| formula | system | functional | remark | result |
|---|---|---|---|---|
| free-standing (001) slab of polar orthorhombic (Pca21) ZrO2 with 6 cation layers | biaxially strained by +3%, positive and negative faces capped with OH⁻ and H⁺ respectively, 1 of each per 28 Å² cell, polar axis [001] | one-shot HSE06 on r²SCAN+rVV10 orbitals and geometries | not checked against measurements; sensitive to the arrangement of H; the k-mesh can miss a band edge | ionisation energy (polarization's positive face) 7.50 eV; ionisation energy (polarization's negative face) 7.00 eV; electron affinity (polarization's positive face) 2.37 eV; electron affinity (polarization's negative face) 1.88 eV; calculated band gap (counting any surface states) 5.12 eV |
| free-standing (101) slab of polar orthorhombic (Pca21) Hf0.5Zr0.5O2 with 4 cation layers | polarization along c, alternating Hf and Zr planes, 1×2 supercell, 1 O²⁻ moved from the negative to the positive surface per 74 Å² cell | HSE06 on r²SCAN+rVV10 geometries | this method missed its lab check; it may have no barrier to the lower form; only metastable; the k-mesh can miss a band edge | ionisation energy (from the bulk band edge, polarization's positive face) 7.43 eV; ionisation energy (from the bulk band edge, polarization's negative face) 7.24 eV |
| m-HfO2 (-111) slab in vacuum (P21/c, 8 cation layers) | 44 Å² surface cell, 4 H2O added to each of the top and bottom faces | r²SCAN+rVV10 | the same calculation in HSE06 missed its lab check; some molecules are loosely bound and turn easily; sensitive to the arrangement of H; the k-mesh can miss a band edge | ionisation energy (from the bulk band edge, mean of both faces) 5.48 eV |